Simulation summary

Task: estimate the LAK on r²SCAN geometries result for an O atom (bonded to 2 In, 1 Ga and 1 Zn; 2.77 Å from the defect) at interstitial H (charge -1; as H on metal; nearest metals In at 1.9 Å, In at 2.0 Å, In at 2.8 Å, In at 3.1 Å and In at 3.4 Å) in amorphous In-Ga-Zn oxide (In:Ga:Zn = 2:2:1) (remark: such values missed their lab check; a learned potential made the glass; usually not the lowest form at this charge; the sign means little, as η is near 1).
Answer: quadrupole coupling C_Q of ¹⁷O -1.43 MHz

Task: estimate the LAK on r²SCAN geometries result for an O atom (bonded to 2 In, 1 Ga and 1 Zn; to 1 In, 1 Ga and 1 Zn without the defect; 2.86 Å from the defect) at an O vacancy holding two H (charge 0; as two H on metals; the missing O was bonded to 2 Ga and 1 Zn; nearest metals Ga at 1.7 Å, Ga at 1.9 Å, Zn at 3.4 Å, In at 3.9 Å and Ga at 4.1 Å) in InGaZnO<sub>4</sub> in a low-density amorphous state at 5.24 g/cm³ (remark: such values missed their lab check; a learned potential made the glass).
Answer: quadrupole coupling C_Q of ¹⁷O 3.26 MHz

Task: estimate the HSE06 on r²SCAN geometries result for an O atom (bonded to 2 Ga and 1 Zn; to 3 Ga and 1 Zn without the defect; 2.23 Å from the defect) at an O vacancy holding one H (charge +1; as H on metal; the missing O was bonded to 2 Ga and 1 Zn; nearest metals Ga at 1.8 Å, Zn at 2.3 Å, Ga at 2.3 Å, Zn at 3.1 Å and Ga at 3.1 Å) in a-In–Ga–Zn–O with cation ratio In:Ga:Zn = 1:3:6 (remark: such values missed their lab check; a learned potential made the glass).
Answer: quadrupole coupling C_Q of ¹⁷O 4.46 MHz

Q: What does r²SCAN with semicore states give for an O atom (bonded to 2 In and 2 Zn at 1.93 to 2.35 Å) in amorphous In-Ga-Zn oxide (In:Ga:Zn = 3:1:2) (defect-free, quenched sample 6) (remark: such values missed their lab check; a learned potential made the glass)?
A: The quadrupole coupling C_Q of ¹⁷O is -1.67 MHz.

Q: What does HSE06 on r²SCAN geometries give for an O atom (bonded to 3 Ga; 1.70 Å from the defect) at interstitial H (charge -1; as a hydroxyl; nearest metals Ga at 2.5 Å, Ga at 2.6 Å, Ga at 2.6 Å, Ga at 2.6 Å and In at 2.6 Å) in a-In–Ga–Zn–O with cation ratio In:Ga:Zn = 1:2:1 (remark: such values missed their lab check; a learned potential made the glass; metals trap two of the electrons, and in HSE06 such forms are almost never as stable as charge +1)?
A: The quadrupole coupling C_Q of ¹⁷O is -4.24 MHz.

Q: What does HSE06 on r²SCAN geometries give for an O atom (bonded to 1 In and 3 Zn; 3.07 Å from the defect) at interstitial H (charge -1; as a hydroxyl; nearest metals Zn at 2.3 Å, Zn at 2.4 Å, In at 2.5 Å, Ga at 2.6 Å and Ga at 2.8 Å) in a-In–Ga–Zn–O with cation ratio In:Ga:Zn = 1:1:2 (remark: such values missed their lab check; a learned potential made the glass; it may ionize in a larger cell; metals trap two of the electrons, and in HSE06 such forms are almost never as stable as charge +1)?
A: The quadrupole coupling C_Q of ¹⁷O is 1.97 MHz.

Q: What does HSE06 on r²SCAN geometries give for an O atom (bonded to 1 In and 2 Ga at 1.86 to 2.19 Å) in a-In–Ga–Zn–O with cation ratio In:Ga:Zn = 1:3:2 (quenched sample no. 5, free of defects) (remark: such values missed their lab check; a learned potential made the glass; the sign means little, as η is near 1)?
A: The quadrupole coupling C_Q of ¹⁷O is 2.62 MHz.

Task: estimate the DFT (r2SCAN) result for an O atom (bonded to 1 In and 2 Ga; 3.58 Å from the defect) at an O vacancy holding two H (charge 0; as two H on metals; the missing O was bonded to 3 In; nearest metals In at 2.0 Å, In at 2.2 Å, In at 2.3 Å, Ga at 3.0 Å and Zn at 3.1 Å) in a-In–Ga–Zn–O with cation ratio In:Ga:Zn = 4:2:3 (remark: such values missed their lab check; a learned potential made the glass).
Answer: quadrupole coupling C_Q of ¹⁷O 5.27 MHz and field-gradient asymmetry η 0.27

Task: estimate the HSE06 on r²SCAN geometries result for an O atom (bonded to 3 In; 3.79 Å from the defect) at interstitial H (charge -1; as a hydroxyl; nearest metals Zn at 2.3 Å, Zn at 2.5 Å, In at 2.7 Å, In at 2.9 Å and In at 2.9 Å) in a-InZnO (In:Zn = 2:1) (remark: such values missed their lab check; a learned potential made the glass; it may ionize in a larger cell; metals trap two of the electrons, and in HSE06 such forms are almost never as stable as charge +1; includes a lasting rearrangement of the glass).
Answer: quadrupole coupling C_Q of ¹⁷O 4.24 MHz

Q: What does LAK on r²SCAN geometries give for an O atom (bonded to 1 In and 2 Ga; 3.15 Å from the defect) at an O vacancy holding one H (charge -1; as H on metal; the missing O was bonded to 3 In and 1 Ga; nearest metals In at 2.0 Å, Ga at 2.1 Å, In at 2.5 Å, In at 3.3 Å and In at 3.6 Å) in a-InGaO (In:Ga = 3:1) (remark: such values missed their lab check; a learned potential made the glass; it may ionize in a larger cell; metals trap two of the electrons, and in HSE06 such forms are almost never as stable as charge +1; includes a lasting rearrangement of the glass)?
A: The quadrupole coupling C_Q of ¹⁷O is 6.15 MHz.

Q: What does HSE06 on r²SCAN geometries give for an O atom (bonded to 3 In and 1 Zn; 2.80 Å from the defect) at interstitial H (charge +1; as a hydroxyl; nearest metals Ga at 2.4 Å, In at 2.4 Å, Zn at 2.5 Å, Ga at 2.6 Å and Ga at 2.9 Å) in a-In–Ga–Zn–O with cation ratio In:Ga:Zn = 2:3:1 (remark: such values missed their lab check; a learned potential made the glass)?
A: The quadrupole coupling C_Q of ¹⁷O is 2.10 MHz.

Q: What does DFT (r2SCAN) give for an O atom (bonded to 2 In and 2 Ga; 3.67 Å from the defect) at an O vacancy (charge 0; the missing O was bonded to 4 In; nearest metals In at 1.6 Å, In at 2.0 Å, In at 2.2 Å, In at 2.6 Å and Ga at 3.7 Å) in amorphous In-Ga-Zn oxide (In:Ga:Zn = 4:1:1) (remark: such values missed their lab check; a learned potential made the glass; it may ionize in a larger cell; the sign means little, as η is near 1)?
A: The quadrupole coupling C_Q of ¹⁷O is -2.87 MHz and the field-gradient asymmetry η is 0.95.